First-principles data

rev-vdW-DF2 gives a 2D slab of TeS2 (No. 5) (layer count 4) a calculated band gap of 1.17 eV.
r2SCAN+rVV10 predicts that VCo3Si5 (No. 119) has a density of states N(E) averaged over approximately E_F ± 0.4 eV of 0.341 states/eV per atom.
rev-vdW-DF2 predicts that a film with its surfaces parallel to the (001) planes of MgHf4N5 (approximately 9 Å thick, {100} in cubic notation, with calcium replacing the outermost magnesium) has a vacuum work function of 1.86 eV.
PET-OMAD-S (machine-learned potential) gives Ga3AlN3As (No. 6) an average volume per atom of 13.5 Å3/atom.
GGA-PBEsol gives Lu3NiAl3Ge2 (No. 189) an average volume per atom of 17.8 Å3/atom.
HSE06 predicts that a film with its surfaces parallel to the (100) planes of CuFeSb (film thickness ~8 Å) has a density of states N(E) averaged over approximately E_F ± 0.2 eV of 0.235 states/eV per atom, a DOS spin polarization near E_F of 26.81 % and a highest spin magnetic moment among all atomic sites of 3.160 μB.
BEEF-vdW gives neutral C at an interstitial site in TiNi2Si2 (No. 139) (supercell of 25 atoms) a density of states N(E) averaged over approximately E_F ± 0.4 eV of 0.596 states/eV per atom.
PBEsol+SOC gives the (100) surface plane of AmOCl (No. 129) (t_film = 9.9 Å) (remark: doubtful: differences from other cells or methods may come from unequal k-meshes, smearings or other settings) a density of states N(E) averaged over approximately E_F ± 0.2 eV of 1.083 states/eV per atom and a maximum absolute local orbital moment of 1.779 μB.
PET-OMat-S+D3(BJ) (machine-learned potential) predicts that ordered P2Se1.5S1.5 (No. 4) (remark: doubtful: it relaxed to a cell whose proportions differ from the given one's by over 8%) has an average volume per atom of 22.9 Å3/atom.
HSE06 gives Zn on the Mg site in MgSc2CSn (No. 10) (1 in every 6 substituted) a density of states N(E) averaged over approximately E_F ± 0.4 eV of 0.100 states/eV per atom.
SevenNet-l3i5 (machine-learned potential) predicts that a neutral vacant Mn site in MnPdP (No. 189) (relative to the pure elements, supercell of 27 atoms) has a formation energy of 0.04 eV.
r²SCAN predicts that Sb on the Sn site in PtPd9Sn2 (No. 123) (1 in every 8 substituted) has an energy of substitution of 0.39 eV.
LDA (VWN) predicts that neutral antisite Cu on the Pd sublattice (next to 4 Cu and 8 Pd) in NbPd6Cu (No. 123) (supercell of 32 atoms) has a density of states N(E) averaged over approximately E_F ± 0.4 eV of 0.718 states/eV per atom.
r2SCAN+rVV10 predicts that Pb on the Tl site in CsHgTlCl6 (No. 149) (1 in every 6 substituted) has a M_tot per cell of 1 μB and a highest spin magnetic moment among all atomic sites of 0.215 μB.
LDA+U gives Ca2MnBr6 (No. 12) a highest spin magnetic moment among all atomic sites of 4.603 μB.
LDA gives the (100) surface plane of Ga5P2As2Sb (No. 5) (t_film = 4.5 Å) (remark: doubtful) a vacuum work function of 4.74 eV.